Calculations on a film of Au (111) on NbB (001) with r2SCAN+rVV10 yield an ideal work of separation of 2.91 J/m^2, a minimum distance across the interface d_min of 2.21 Å and a junction contact potential of 1.74 eV.

With r2SCAN+rVV10, we obtain for a film of CaS (100) on hexagonal CdS (10-10) an ideal work of separation of 0.532 J/m^2, a minimum distance across the interface d_min of 2.67 Å and an interface dipole of -1.67 eV.

Calculations on a film of MgAu (100) on MgO (100) with r2SCAN+rVV10 (remark: this method failed a lab check: work of separation) yield an ideal work of separation of 0.683 J/m^2.

Calculations on a film of Y2O3 (110) on c-BN (110) with r2SCAN+rVV10 yield an ideal work of separation of 1.79 J/m^2, a minimum distance across the interface d_min of 1.48 Å and an interface dipole of -3.15 eV.

Calculations on Fm-3m MgO(100) on P42/mnm FeGa3(001) with r2SCAN+rVV10 yield an ideal work of separation of 0.861 J/m^2, a minimum distance across the interface d_min of 2.09 Å and an interface dipole of -1.51 eV.

With r2SCAN+rVV10, we obtain for P63/mmc Co(0001) on P3112 V6C5(0001) an ideal work of separation of 5.03 J/m^2, a minimum distance across the interface d_min of 1.90 Å and a junction contact potential of -0.576 eV.

Calculations on P-3m1 MgO2H2(0001) on F-43m GaP(110) with r2SCAN+rVV10 yield an ideal work of separation of 0.223 J/m^2, a minimum distance across the interface d_min of 2.60 Å and an interface dipole of -0.243 eV.

Calculations on a film of Ba3SnO (110) on NbRh3 (110) with r2SCAN+rVV10 yield an ideal work of separation of 1.76 J/m^2, a minimum distance across the interface d_min of 2.76 Å and a junction contact potential of -2.59 eV.

Calculations on a film of PbTi3O7 (100) on GaSb (110) with r2SCAN+rVV10 yield an ideal work of separation of 0.397 J/m^2, a minimum distance across the interface d_min of 1.88 Å and an interface dipole of -1.07 eV.

With r2SCAN+rVV10, we obtain for Rh (001)/CaWO4 (001) (remark: this method failed a lab check: a work of adhesion's change between two substrates) an ideal work of separation of 1.01 J/m^2, a W_adh (upper limit 2 × metal surface energy) of 1.01 J/m^2 and a contact angle of 132 deg.

Calculations on a film of Nb3Sn (100) on Nb3Te (100) with r2SCAN+rVV10 yield an ideal work of separation of 4.90 J/m^2, a minimum distance across the interface d_min of 2.66 Å and a junction contact potential of 0.324 eV.

Calculations on a film of hexagonal GaN (10-10) on AlInN2 (110) [wurtzite (10-10)], lattice match 2 with r2SCAN+rVV10 yield an ideal work of separation of 3.77 J/m^2, a minimum distance across the interface d_min of 1.92 Å and an interface dipole of 0.453 eV.

Calculations on I4/mcm Ta2Ni(101) on P63mc AlN(10-10) with r2SCAN+rVV10 (remark: this method failed a lab check: work of separation) yield an ideal work of separation of 2.88 J/m^2.

Calculations on a film of monoclinic HfO2 (11-1) on MgSe2 (100) with r2SCAN+rVV10 yield an ideal work of separation of 0.610 J/m^2, a minimum distance across the interface d_min of 2.04 Å and an interface dipole of -0.506 eV.

With r2SCAN+rVV10, we obtain for Fm-3m SrCl2(111) on I4/mcm KInTe2(100) an ideal work of separation of 0.203 J/m^2, a minimum distance across the interface d_min of 3.07 Å and an interface dipole of -0.129 eV.

With r2SCAN+rVV10, we obtain for a film of IrO2 (110) on NaCl (100) (remark: this method failed a lab check: work of separation) an ideal work of separation of 0.884 J/m^2.